DFT-PBE gives Ge₁₃Si₃ in Cm (-1% axial strain in the [010] direction) an E_strain of 0.945 meV/atom and a uniaxial tensile stress (negative in compression) of -1.266 GPa.
DFT-PBEsol predicts that La2Au4CdGe in R-3m has an enthalpy of formation of -0.6 eV per atom.
PBEsol+D3(BJ) gives GaAl3P3As in Cm (+1% biaxial strain in the (001) plane) a calculated band gap E_g of 1.3 eV.
DFT-PBE predicts that C₃Hf₃N₈ in Imm2 has a lowest zone-centre optic mode frequency (negative when imaginary) of -138.0 cm^-1.